DFT results

amorphous InGaZnO4 quenched at 270 K/ps, O atom (of a hydroxyl; neighbours Ga at 2.02 Å (which has 5 O), Zn at 2.07 Å (5 O), In at 2.23 Å (5 O); H at 0.974 Å; 0.97 Å from the defect) at interstitial H (charge +1; as a hydroxyl; nearest metals Zn at 2.6 Å, Ga at 2.7 Å, In at 2.7 Å, Zn at 2.7 Å and Zn at 2.8 Å) / r2SCAN with a full core hole (remark: such values missed their lab check; a learned potential made the glass) / change in oxygen K-edge X-ray absorption onset energy from that of the same atom without the defect: 1.91 eV / O K-edge NEXAFS centroid shift referenced to the same atom without the defect: 1.26 eV